DFT results

Compound	Space group	Case	Functional	Remark	Result
SrRh6Sb3As	P-6m2	Ru substituting for Rh (11-fold site), 1 in 18	DFT-r2SCAN	-	average DOS within approximately ±0.4 eV of the Fermi level 0.452 states/eV per atom
L12 Pd<sub>3</sub>Sn	Pm-3m, No. 221	point defect Mg<sub>Sn</sub>, 1 out of 8	DFT-PBEsol	doubtful	cell spin magnetic moment 0.192 μ_B; maximum site-projected spin moment 0.009 μ_B
orthorhombic nickel cyanamide (NiCN<sub>2</sub>)	Cmcm, No. 63	point defect C<sub>Ni</sub> (q = 0), 32-atom simulation cell	DFT-HSE06	doubtful: the run may have ended in a false, metastable or unconverged electronic or spin state	calculated maximum bandgap in the neighbourhood of the Fermi energy 1.663 eV; calculated E<sub>gap</sub> (HOMO-LUMO) 1.663 eV; cell spin magnetic moment 0.000 μ_B
tetragonal BaScAu	P4/nmm, No. 129	(100) face, 7.2 Å thick	r2SCAN+D3(BJ)-ATM	-	specific surface energy 0.9 J m⁻²
Hf4TaN4	I4/m	(100) surface, 14.0 Å film	DFT-PBEsol	-	average DOS within approximately ±0.2 eV of the Fermi level 0.375 states/eV per atom
rhombohedral TiZn<sub>6</sub>	R-3m, No. 166	point defect Vac<sub>Zn</sub> (q = 0) (next to 1 Ti and 10 Zn), 28-atom simulation cell, Zn-rich chemical potentials	DFT-HSE06	doubtful: it includes the strain energy of another functional's geometry	E<sub>f</sub> 1.0 eV
V9Ir	C2/m	(100) surface, 18.0 Å film	DFT-HSE06	-	WF 3.8 eV
KAuCl4	P21/c	Ge substituting for Au (site 1 of 2), 1 in 4	MS0	-	cell spin magnetic moment 1.002 μ_B; maximum site-projected spin moment 0.434 μ_B
tetragonal Ru<sub>4</sub>Zn<sub>2</sub>GaGe	P4/mmm, No. 123	-	DFT-PBEsol	-	average DOS within approximately ±0.4 eV of the Fermi level 0.992 states/eV per atom
hexagonal Y<sub>4</sub>SnC<sub>2</sub>Bi	P-6m2, No. 187	-	MACE-MPA-0 (machine-learned potential)	-	mean atomic volume 23 Å³/atom
Sr4S3	R-3m	(10-11) surface, 7.3 Å film	DFT-HSE06	-	calculated band gap E<sub>g</sub> 0.0 eV
monoclinic Y<sub>8</sub>FeGa<sub>2</sub>	C2/m, No. 12	(110) face, 4.8 Å thick	r2SCAN+rVV10	-	WF 3.0 eV
orthorhombic HMnOCl	Cmc2<sub>1</sub>, No. 36	-	DD-RSH-CAM	-	calculated maximum bandgap in the neighbourhood of the Fermi energy 6.269 eV; calculated E<sub>gap</sub> (HOMO-LUMO) 6.269 eV; maximum site-projected spin moment 4.528 μ_B
orthorhombic Ag<sub>2</sub>CdSiS<sub>4</sub>	Pmn2<sub>1</sub>, No. 31	point defect Bi<sub>Cd</sub>, 1 out of 4	TASK	-	cell spin magnetic moment 0.993 μ_B; maximum site-projected spin moment 0.448 μ_B
orthorhombic ZrCuGa	Pnma, No. 62	(100) face, 12.9 Å thick	HISS	doubtful: it includes the strain energy of another functional's geometry	specific surface energy 2.2 J m⁻²
rhombohedral Sn<sub>3</sub>P<sub>4</sub>	R-3m, No. 166	-	DFT-r2SCAN	-	average DOS within approximately ±0.2 eV of the Fermi level 0.199 states/eV per atom